First-principles data

HSE06 gives BaSrAgZn (space group R3m, No. 160) a volume of 39.2 Å³/atom.